r²SCAN+U gives the lanthanum molybdenum oxide LaMoO$_3$ [#62] a mass density of 6.98 g/cm3 and a formation energy ΔE$_{cp}$ relative to the most competing phases of -72 meV atom⁻¹.
When Hf0.5Ti0.5O2 (Pbcn) is measured, the density is 7.21 g/cm³. r2SCAN meta-GGA predicts that ordered Hf$_{0.5}$Ti$_{0.5}$O$_2$ [#2] has a mass density of 7.40 g/cm3 and a cohesive energy E$_c$ of 7.28 eV per atom.
r2SCAN meta-GGA predicts that IrSi$_3$As$_3$ [#31] has a mass density of 6.39 g/cm3 and a cohesive energy E$_c$ of 4.54 eV per atom.
r2SCAN meta-GGA predicts that the yttrium gallium selenide Y$_4$GaSe$_3$ [#139] has a mass density of 5.63 g/cm3, a formation energy ΔE$_{cp}$ relative to the most competing phases of 8 meV atom⁻¹, a cohesive energy E$_c$ of 5.13 eV per atom and a DOS at the Fermi level of 0.32 per eV per atom.
In experiments on MoO3 (Pnma), the density is 4.7 g/cm³ (298 K). In experiments on MoO3 (rhombic, Pnma), the cohesive energy is 5.5367 eV per atom (0 K). r²SCAN+rVV10 gives MoO$_3$ (molybdenum trioxide) [#99] a mass density of 4.26 g/cm3, a formation energy ΔE$_{cp}$ relative to the most competing phases of 57 meV atom⁻¹ and a cohesive energy E$_c$ of 5.67 eV per atom.
r2SCAN meta-GGA gives TlSn2SbTe2 [P-3m1] a mass density of 7.11 g/cm3, a formation energy ΔE$_{cp}$ relative to the most competing phases of 62 meV atom⁻¹, a cohesive energy E$_c$ of 2.77 eV per atom and a DOS at the Fermi level of 0.56 per eV per atom.
r²SCAN+rVV10 predicts that Tl$_2$SiTe$_4$ [#62] has a mass density of 6.75 g/cm3, a formation energy ΔE$_{cp}$ relative to the most competing phases of 24 meV atom⁻¹ and a cohesive energy E$_c$ of 3.00 eV per atom.
r²SCAN+U gives the yttrium nickel indium oxide YNi$_2$InO$_7$ [#91] a mass density of 6.29 g/cm3 and a formation energy ΔE$_{cp}$ relative to the most competing phases of 62 meV atom⁻¹.
DFT (PBEsol) predicts that the titanium molybdenum silicide TiMoSi$_4$ [#123] has a mass density of 5.23 g/cm3, a formation energy ΔE$_{cp}$ relative to the most competing phases of 85 meV atom⁻¹ and a DOS at the Fermi level of 0.34 per eV per atom.
As measured, Ag2O3 (Fdd2) has a density of 7.084 g/cm³. r²SCAN+rVV10 gives Ag$_2$O$_3$ (silver(III) oxide) [#43] a mass density of 7.16 g/cm3, a formation energy ΔE$_{cp}$ relative to the most competing phases of 76 meV atom⁻¹ and a cohesive energy E$_c$ of 3.07 eV per atom.
When BiB3O6 (C2) is measured, the density is 5.01 g/cm³. r2SCAN meta-GGA predicts that BiB3O6 [Pca21] has a mass density of 6.30 g/cm3, a formation energy ΔE$_{cp}$ relative to the most competing phases of -13 meV atom⁻¹ and a cohesive energy E$_c$ of 6.09 eV per atom.
In experiments on Te (P3121), the cohesive energy is 199 kJ/mol (enthalpy of atomization). In experiments on Te (amorphous), the density is 6 g/cm³ (293 K). r²SCAN+rVV10 gives Te [Pm-3m] (no spin) a mass density of 6.64 g/cm3, a cohesive energy E$_c$ of 2.44 eV per atom and a DOS at the Fermi level of 0.54 per eV per atom.
r2SCAN meta-GGA predicts that the lead nickel sulfide Pb$_4$NiS$_4$ [#215] has a mass density of 7.59 g/cm3, a formation energy ΔE$_{cp}$ relative to the most competing phases of 114 meV atom⁻¹ and a cohesive energy E$_c$ of 3.56 eV per atom.
r²SCAN+rVV10 gives Sc3BeB5 [P-62m] a mass density of 3.46 g/cm3, a formation energy ΔE$_{cp}$ relative to the most competing phases of 60 meV atom⁻¹, a cohesive energy E$_c$ of 6.06 eV per atom and a DOS at the Fermi level of 0.28 per eV per atom.
r2SCAN meta-GGA gives Na2CN2 [R-3m] a mass density of 1.84 g/cm3 and a cohesive energy E$_c$ of 4.42 eV per atom.
r2SCAN meta-GGA predicts that BiHgZnBF$_4$ [#5] has a mass density of 5.26 g/cm3, a formation energy ΔE$_{cp}$ relative to the most competing phases of 72 meV atom⁻¹ and a cohesive energy E$_c$ of 3.68 eV per atom.